diffusion of the pair of substitutional S and a vacancy on Si sites along the (110) twin boundary in MnP-type NiSi / r2SCAN (remark: not checked against measurements) / migration barrier (along [001]) 1.91 eV / migration barrier (along [1-10]) 1.91 eV / migration barrier in the easiest direction minus the bulk's 0.44 eV / migration barrier in the easiest direction minus the bulk's, plus the segregation energy -0.47 eV
NiSi2 (Fm-3m), Mo migration by the vacancy mechanism, on Ni's site, paired with a vacancy of Ni / RPBE on r2SCAN geometries (remark: not checked against measurements; an upper bound; activation energies built on it missed their lab check) / migration barrier (in all three dimensions) 2.61 eV / top of the highest hop in which the guest moves (above the lowest guest-vacancy pair) 2.57 eV
ZrC (Fm-3m), interstitial Na (Na_i) diffusion / optB86b-vdW on r2SCAN geometries (remark: not checked against measurements) / migration barrier (in all three dimensions) 1.31 eV / solution energy at the highest saddle (against bulk Na) 9.01 eV
diffusion of the pair of substitutional P and a vacancy on Si sites in bulk C11b MoSi2 / r2SCAN (remark: not checked against measurements) / migration barrier 0.86 eV
Ta2C (P-3m1), K diffusing by the vacancy mechanism, substitutional on the Ta site, paired with V_Ta / PBEsol on r2SCAN geometries (remark: not checked against measurements; activation energies built on it missed their lab check) / migration barrier (within the (001) plane) 4.92 eV / upper bound on the migration barrier (in all three dimensions) 7.38 eV / top of the highest hop in which the guest moves (above the lowest guest-vacancy pair) 2.76 eV
zircon-type ZrSiO4, interstitial Mn (Mn_i) diffusion, path: the lowest for long-range travel along one line, charge 0 / HSE06 (remark: an unconfirmed saddle; not checked against measurements) / migration barrier 0.20 eV / migration volume (positive if pressure raises the barrier) -1.5 Å³
TaC (Fm-3m), Ga diffusing by the vacancy mechanism, substitutional on the C site, paired with V_C / RPBE on r2SCAN geometries (remark: not checked against measurements; activation energies built on it missed their lab check) / migration barrier (in all three dimensions) 3.23 eV / top of the highest hop in which the guest moves (above the lowest guest-vacancy pair) 3.23 eV
ZrN (Fm-3m), interstitial Be (Be_i) diffusion / RPBE on r2SCAN geometries (remark: not checked against measurements) / migration barrier (in all three dimensions) 1.24 eV / solution energy at the highest saddle (against bulk Be) 5.66 eV
AlTiN2 (I4_1/amd), Cd diffusing by the vacancy mechanism, ordered compound, not a random alloy, X_N–V_N pair (X = migrating atom) / RPBE on r2SCAN geometries (remark: not checked against measurements; activation energies built on it missed their lab check) / migration barrier (within the (001) plane) 3.23 eV / upper bound on the migration barrier (in all three dimensions) 3.33 eV
WSi2 (I4/mmm), Ir migration by the interstitial mechanism / RPBE on r2SCAN geometries (remark: not checked against measurements) / migration barrier (within the (001) plane) 3.43 eV / upper bound on the migration barrier (in all three dimensions) 3.78 eV
RuTi (Pm-3m), Os migration by the vacancy mechanism, on Ru's site, paired with a vacancy of Ru / r2SCAN (remark: not checked against measurements; activation energies built on it missed their lab check) / migration barrier (in all three dimensions) 5.24 eV / top of the highest hop in which the guest moves (above the lowest guest-vacancy pair) 5.24 eV
AlOs (Pm-3m), Pd diffusing by the vacancy mechanism, substitutional on the Al site, paired with V_Al / optB86b-vdW on r2SCAN geometries (remark: not checked against measurements; a lower, disordered structure isn't counted; an upper bound; activation energies built on it missed their lab check) / migration barrier (in all three dimensions) 3.87 eV / top of the highest hop in which the guest moves (above the lowest guest-vacancy pair) 1.15 eV
TaSi2 (P6_222), Pd diffusing by the vacancy mechanism, substitutional on the Si site, paired with V_Si / PBEsol on r2SCAN geometries (remark: not checked against measurements; activation energies built on it missed their lab check) / migration barrier (along [001]) 0.72 eV / upper bound on the migration barrier (in all three dimensions) 1.14 eV / top of the highest hop in which the guest moves (above the lowest guest-vacancy pair) 0.69 eV
diffusion of the pair of substitutional Al and a vacancy on Si sites in bulk C54 TiSi2 / PBEsol (remark: not checked against measurements) / migration barrier 0.80 eV
Mo2C (Pbcn), Ga migration by the interstitial mechanism, axes a < c < b / r2SCAN (remark: not checked against measurements) / migration barrier (along [001]) 1.36 eV / migration barrier (in all three dimensions) 2.11 eV / solution energy at the highest saddle (against bulk Ga) 5.90 eV
Os (P6_3/mmc), Y diffusing by the vacancy mechanism, substitutional on the Os site, paired with V_Os / optB86b-vdW on r2SCAN geometries (remark: not checked against measurements) / migration barrier (within the (001) plane) 2.97 eV / upper bound on the migration barrier (in all three dimensions) 3.13 eV / top of the highest hop in which the guest moves (above the lowest guest-vacancy pair) 0.84 eV / solute-vacancy binding energy (positive if they attract) 0.90 eV
HfB2 (P6/mmm), Ni diffusing by the vacancy mechanism, substitutional on the Hf site, paired with V_Hf / HSE06 on r2SCAN geometries (remark: not checked against measurements; a lower path may be missing; a hybrid on so coarse a k-mesh is unreliable in a metal; activation energies built on it missed their lab check) / migration barrier (within the (001) plane) 4.47 eV / top of the highest hop in which the guest moves (above the lowest guest-vacancy pair) 4.47 eV
diffusion of the pair of substitutional S and a vacancy on Cu sites along the (211) twin boundary in θ-CuAl2 / PBEsol (remark: not checked against measurements; the defect's lowest form includes an antisite, and might come apart; a path might leave an antisite behind; a lower path may exist) / migration barrier (along [01-1]) 1.28 eV / migration barrier (in the plane, perpendicular to [01-1]) 1.28 eV / migration barrier in the easiest direction minus the bulk's 0.08 eV / migration barrier in the easiest direction minus the bulk's, plus the segregation energy -0.70 eV
TiN (Fm-3m), interstitial Ir (Ir_i) diffusion / RPBE on r2SCAN geometries (remark: not checked against measurements) / migration barrier (in all three dimensions) 0.55 eV / solution energy at the highest saddle (against bulk Ir) 10.63 eV
sinoite (Si2N2O), interstitial He (He_i) diffusion, path: the lowest for long-range travel along one line, charge 0 / r2SCAN (remark: not checked against measurements) / migration barrier 0.23 eV / migration volume (positive if pressure raises the barrier) 1.2 Å³ / slope of the migration barrier with tensile biaxial strain in the (001) plane -18 meV/% / slope of the migration barrier with tensile strain under uniaxial stress along [100] 6 meV/%
Ti2AlN (P63/mmc), Fe migration by the vacancy mechanism, on Al's site, paired with a vacancy of Al / PBEsol on r2SCAN geometries (remark: not checked against measurements; activation energies built on it missed their lab check) / migration barrier (within the (001) plane) 0.82 eV / top of the highest hop in which the guest moves (above the lowest guest-vacancy pair) 0.70 eV
ZrB2 (P6/mmm), interstitial Os (Os_i) diffusion / PBEsol on r2SCAN geometries (remark: not checked against measurements) / migration barrier (within the (001) plane) 3.18 eV / upper bound on the migration barrier (in all three dimensions) 3.62 eV / energy of the true interstitial above the lowest form, where it takes a host atom's site 2.64 eV / migration barrier as a true interstitial, never resting on a host atom's site 0.55 eV
diffusion of the pair of substitutional Mg and a vacancy on Al sites along the Σ5 (310)[001] symmetric tilt grain boundary in L12 Al3Sc / RPBE (remark: not checked against measurements) / migration barrier (along [001]) 1.19 eV / migration barrier (along [1-30]) 2.05 eV / migration barrier in the easiest direction minus the bulk's 0.24 eV / migration barrier in the easiest direction minus the bulk's, plus the segregation energy -0.94 eV
V2N (P-31m), interstitial Fe (Fe_i) diffusion / RPBE on r2SCAN geometries (remark: not checked against measurements) / migration barrier (within the (001) plane) 1.67 eV / migration barrier (in all three dimensions) 2.02 eV / solution energy at the highest saddle (against bulk Fe) 5.02 eV